{"formula": "zinc-blende CdS", "case": "under uniaxial strain of +3% in the [001] direction, other dimensions fixed", "experiment": "unstrained CdS (sphalerite, F-43m): band gap = 2.42 eV (298 K)", "xc": "B3LYP", "theoretical band gap Eg [eV]": 2.3}
{"formula": "Sc2InGaO6", "sg": "P-3m1", "xc": "vdW-DF-C09", "theoretical band gap Eg [eV]": 2.0}